PtS3Te4Y8 in #166 was studied in r2SCAN+rVV10, where its permittivity at 633 nm (ε1) equals 0.28 and its permittivity at 633 nm (ε2) equals 8.3.
Within r²SCAN, GaIn3Sn4 in #123 is found to have a bulk modulus of 47 GPa.
Ca3Sn2Sr in #26 was studied in r²SCAN, where its electrons per atom (filled shells, Sn 5s) equals 1.7, its band centre from the valence band top (filled shells, Sn 5s) equals -6.67 eV, its electrons per atom (filled shells, Sn 5p) equals 4.5 and its band centre from the valence band top (filled shells, Sn 5p) equals -1.17 eV.
ScMnFeSi2 in I-4m2 was studied in r²SCAN, where its bulk modulus equals 137 GPa.